{"formula": "Cu4PdZn4", "sg": "I4/mmm, no. 139", "xc": "r²SCAN", "quadrupole coupling size (Cu) [MHz]": 10.3, "highest NQR line (Cu) [MHz]": 5.41, "field gradient Vzz (Zn) [×10²¹ V/m²]": 0.73, "field gradient's asymmetry (Zn)": 0.94, "quadrupole coupling size (Zn) [MHz]": 2.15, "highest NQR line (Zn) [MHz]": 0.574}
{"formula": "Cu2Ge2Li3", "sg": "R-3m, no. 166", "xc": "r²SCAN", "quadrupole coupling size (Ge) [MHz]": 60.0, "highest NQR line (Ge) [MHz]": 10.0}
{"formula": "CTiZnZr2", "sg": "P4/mmm, no. 123", "xc": "r²SCAN", "quadrupole coupling size (Ti) [MHz]": 84.1, "highest NQR line (Ti) [MHz]": 18.0, "field gradient Vzz (Zn) [×10²¹ V/m²]": -1.61, "field gradient's asymmetry (Zn)": 0.00, "quadrupole coupling size (Zn) [MHz]": 4.76, "highest NQR line (Zn) [MHz]": 1.43}
{"formula": "CoGa2H10Zr6", "sg": "P-62c, no. 190", "xc": "r²SCAN", "quadrupole coupling size (Ga) [MHz]": 21.0, "highest NQR line (Ga) [MHz]": 10.5}